compound	system	theory	Mayer bond index of the additional H–B bond joining the two reactants	Hirshfeld partial charge summed over the first reactant's atoms [e]
pre-reaction complex of the gas-phase ligand exchange HfHF3 + BH3 → HfH2F2 + BH2F	spin-zero state	ωB97X-D3(BJ)	0.69	0.14